Calculated properties

PBEsol run on B3-type ZnO with Sr at 8.33% cation-site occupancy, cell and ions relaxed to zero stress, single Zn₄₄Sr₄O₄₈ SQS cell (remark: not checked against measurements) finished: energy relative to the wurtzite phase = 18.1 meV per formula unit
r2SCAN+rVV10 run on otherwise clean InP(110) surface, reaction H* → H(g) (desorption of a radical) at a surface In atom, with a bare neighbouring P atom, 1.47 nm² surface cell finished: length of the In-H bond before it breaks = 1.73 Å
r2SCAN-D4/SMD//B3LYP-D4 with no outer waters and a literature proton hydration energy run on aqueous half-reaction [MnCl3(H2O)3] + e⁻ ⇌ [MnCl3(H2O)2]⁻ + H2O (remark: the same calculation in ωB97M-V/SMD missed its lab check; the method's mean absolute error on like measurements is 0.26 V) finished: standard reduction potential vs SHE = 0.72 V
ωB97M-V//ωB97X-D3(BJ) run on gaseous NbI4, name: niobium tetraiodide (remark: not checked against measurements) finished: adiabatic electron affinity = 3.21 eV
r2SCAN run on amorphous multicomponent oxide with In, Ga and Zn cations in a mole ratio of 1:3:6, Ga atom (bonded to 4 O; 3.64 Å from the defect) at an O vacancy holding two H (charge 0; as two H on metals; the missing O was bonded to 1 Ga and 3 Zn; nearest metals Zn at 2.0 Å, Zn at 2.1 Å, Ga at 2.6 Å, Zn at 2.8 Å and Zn at 3.3 Å) (remark: such values missed their lab check; a learned potential made the glass) finished: quadrupole coupling C_Q of ⁷¹Ga = -23.2 MHz, field-gradient asymmetry η = 0.66
HSE06 on r2SCAN geometries run on hexagonal gallium(III) nitride [No. 186], (0001) I1 intrinsic stacking fault, ε_⊥ = +3% (tension positive), energies as enthalpies at the resulting constant normal stress finished: step in an electron's potential energy across the fault (going towards the cation face) = -0.073 eV
r2SCAN+rVV10 run on hydrogenated amorphous silicon carbonitride (SiCN:H) with 39% H (modelled as Si36N22C28H54), reaction Si-H + HCl → Si-Cl + H2 of one molecule with one Si-H bond, at one 1.5 Å bond picked for a low product, with the attacked Si bonded to 1 H, 1 N and 2 C, and the leaving H to 1 Si (remark: this method missed its lab check on reaction energies; the glass is a bond-switching model) finished: free energy of reaction (each gas at 1 bar, with the by-product removed to the gas, 25 °C) = -1.20 eV, free energy of reaction (each gas at 1 bar, with the by-product removed to the gas, 400 °C) = -1.12 eV, free energy of reaction (each gas at 1 bar, with the by-product removed to the gas, 900 °C) = -1.04 eV
harmonic transition-state theory on optB88-vdW//rev-vdW-DF2 run on decomposition of adsorbed CNH₂ to adsorbed NH₂ and adsorbed atomic carbon on Al/Ni-terminated NiAl(110) (remark: the same calculation in rev-vdW-DF2 missed its lab check on barriers) finished: log10 of the forward rate constant in s⁻¹ (200 °C) = 6.5, log10 of the forward rate constant in s⁻¹ (300 °C) = 7.6, log10 of the forward rate constant in s⁻¹ (400 °C) = 8.3, log10 of the backward rate constant in s⁻¹ (300 °C, per site at unit coverages) = 4.2